Within transition-state theory on r2SCAN+rVV10 with PBEsol's prefactor, a lone Ni adatom on 3% biaxially compressed Ti(0001) (remark: not checked against measurements; probably depends on the cell's size; the clean slab's structure differs between functionals) is found to have a rate constant k_hop(25 °C) per path, easiest direction of 3.4e+10 s⁻¹ and a rate constant k_hop(100 °C) per path, easiest direction of 8.1e+10 s⁻¹. a lone Ti adatom on 1.5% biaxially compressed Cu(100) was studied in transition-state theory on PBEsol with r2SCAN+rVV10's prefactor (remark: not checked against measurements), where its rate constant k_hop(25 °C) per path, easiest direction equals 4000 s⁻¹, its rate constant k_hop(100 °C) per path, easiest direction equals 250000 s⁻¹, its rate constant k_hop(250 °C) per path, easiest direction equals 2.8e+07 s⁻¹ and its rate constant k_hop(400 °C) per path, easiest direction equals 3.8e+08 s⁻¹. the Mo monomer on Al(111) with a quarter of the first-layer atoms replaced by Ta was studied in transition-state theory on r2SCAN+rVV10 (remark: not checked against measurements; the added element's arrangement is assumed), where its rate constant k_hop(25 °C) per path, easiest direction equals 98 s⁻¹, its rate constant k_hop(100 °C) per path, easiest direction equals 16000 s⁻¹, its rate constant k_hop(250 °C) per path, easiest direction equals 5.3e+06 s⁻¹ and its rate constant k_hop(400 °C) per path, easiest direction equals 1.3e+08 s⁻¹. Within transition-state theory on PBEsol, an isolated Zn adatom on Hf(0001) (remark: the same calculation in r2SCAN+rVV10 missed its lab check on barriers) is found to have a rate constant k_hop(25 °C) per path, easiest direction of 4.2e+09 s⁻¹, a rate constant k_hop(100 °C) per path, easiest direction of 1.5e+10 s⁻¹ and a rate constant k_hop(250 °C) per path, easiest direction of 6.2e+10 s⁻¹. a single Al adatom on TiN(111), with a full layer of F in the places of the next N was studied in transition-state theory on rev-vdW-DF2 with r2SCAN+rVV10's prefactor (remark: the same calculation in r2SCAN+rVV10 missed its lab check on barriers; the adatom is metastable, as it's lower once it enters or rearranges the surface; an idealized termination; only a scale, as the barrier is under 3 kT), where its rate constant k_hop(25 °C) per path, easiest direction equals 4.3e+11 s⁻¹, its rate constant k_hop(100 °C) per path, easiest direction equals 6.4e+11 s⁻¹, its rate constant k_hop(250 °C) per path, easiest direction equals 1e+12 s⁻¹ and its rate constant k_hop(400 °C) per path, easiest direction equals 1.3e+12 s⁻¹. an individual chromium adatom on the surface of monolayer 1T-SnS2 was studied in transition-state theory on r2SCAN+rVV10 (remark: this method missed its lab check on barriers; may depend on the cell and k-mesh), where its rate constant k_hop(25 °C) per path, easiest direction equals 1.1e-08 s⁻¹, its rate constant k_hop(100 °C) per path, easiest direction equals 0.00019 s⁻¹, its rate constant k_hop(250 °C) per path, easiest direction equals 13 s⁻¹ and its rate constant k_hop(400 °C) per path, easiest direction equals 6000 s⁻¹. isolated Al_ad on Co(0001) (biaxial tension, ε = 3%) was studied in transition-state theory on r2SCAN+rVV10 with RPBE's prefactor (remark: not checked against measurements), where its rate constant k_hop(25 °C) per path, easiest direction equals 5.5e+09 s⁻¹, its rate constant k_hop(100 °C) per path, easiest direction equals 1.8e+10 s⁻¹ and its rate constant k_hop(250 °C) per path, easiest direction equals 7.1e+10 s⁻¹. an isolated Co adatom on Rh(110) was studied in transition-state theory on PBEsol (remark: the same calculation in r2SCAN+rVV10 missed its lab check on barriers), where its rate constant k_hop(25 °C) per path, easiest direction equals 20000 s⁻¹, its rate constant k_hop(100 °C) per path, easiest direction equals 810000 s⁻¹, its rate constant k_hop(250 °C) per path, easiest direction equals 5.6e+07 s⁻¹ and its rate constant k_hop(400 °C) per path, easiest direction equals 5.9e+08 s⁻¹. Within transition-state theory on rev-vdW-DF2, a single Pb adatom on clean RuAl(110) (remark: the same calculation in r2SCAN+rVV10 missed its lab check on barriers; the prefactor is assumed, and may be tenfold off) is found to have a rate constant k_hop(25 °C) per path, easiest direction of 7600 s⁻¹, a rate constant k_hop(100 °C) per path, easiest direction of 410000 s⁻¹, a rate constant k_hop(250 °C) per path, easiest direction of 3.9e+07 s⁻¹ and a rate constant k_hop(400 °C) per path, easiest direction of 4.8e+08 s⁻¹. Within transition-state theory on rev-vdW-DF2, an isolated Na adatom on the fully condensed, siloxane-capped α-quartz SiO2(0001) surface (remark: the same calculation in r2SCAN+rVV10 missed its lab check on barriers; the search for paths was incomplete; a saddle lies slightly off the traced path; the prefactor is assumed, and may be tenfold off; only a scale, as the barrier is under 3 kT) is found to have a rate constant k_hop(400 °C) per path, easiest direction of 1.2e+12 s⁻¹. an isolated Ta adatom on single-layer hexagonal BN was studied in transition-state theory on HSE06//r2SCAN+rVV10 with r2SCAN+rVV10's prefactor (remark: the same calculation in r2SCAN+rVV10 missed its lab check on barriers; functionals disagree on its spin), where its rate constant k_hop(25 °C) per path, easiest direction equals 2.8e+07 s⁻¹, its rate constant k_hop(100 °C) per path, easiest direction equals 2e+08 s⁻¹, its rate constant k_hop(250 °C) per path, easiest direction equals 1.8e+09 s⁻¹ and its rate constant k_hop(400 °C) per path, easiest direction equals 6.4e+09 s⁻¹. Within transition-state theory on r2SCAN+rVV10, a lone Ti adatom on 1.5% biaxially compressed Ru(0001) (remark: not checked against measurements) is found to have a rate constant k_hop(25 °C) per path, easiest direction of 940000 s⁻¹, a rate constant k_hop(100 °C) per path, easiest direction of 2e+07 s⁻¹, a rate constant k_hop(250 °C) per path, easiest direction of 6.3e+08 s⁻¹ and a rate constant k_hop(400 °C) per path, easiest direction of 4.3e+09 s⁻¹.